crystal & symmetry & system & functional & remark & surface energy [J/m2] \\
\hline
ZnCu$_{4}$Y$_{4}$Ca & No. 83 & (120) surface plane & r2SCAN & - & 1.16 \\
Bi$_{3}$LuO$_{6}$ & No. 148 & (10$\bar{1}$0) surface plane & r2SCAN & perhaps lowered by a distortion & 0.39 \\